Calculated properties

ScInAl2N4 [Pm] | PBEsol | smallest first-neighbour distance of scandium 2.059 angstrom | longest Sc bond length in the first coordination shell 2.139 angstrom
Sc4TiN4P [Cm] | PBEsol | smallest first-neighbour distance of scandium 2.142 angstrom | longest Sc bond length in the first coordination shell 2.534 angstrom
Al2Sc3YN6 [Cm] | PBE | smallest first-neighbour distance of scandium 2.044 angstrom | longest Sc bond length in the first coordination shell 2.378 angstrom
Sc2GaAlO6 [Cm] | PBE | smallest first-neighbour distance of scandium 1.992 angstrom | longest Sc bond length in the first coordination shell 2.402 angstrom
Ge3Sc2Se3Te3 [C2/m] | PBE | smallest first-neighbour distance of scandium 2.721 angstrom | longest Sc bond length in the first coordination shell 3.039 angstrom
Sc2Cu2S3Se [C2] | PBEsol | smallest first-neighbour distance of scandium 2.437 angstrom | longest Sc bond length in the first coordination shell 2.562 angstrom
AlScGaInO6 [Cm] | PBE | smallest first-neighbour distance of scandium 2.044 angstrom | longest Sc bond length in the first coordination shell 2.263 angstrom
InScO3 [C2/m] | PBE | smallest first-neighbour distance of scandium 2.006 angstrom | longest Sc bond length in the first coordination shell 2.289 angstrom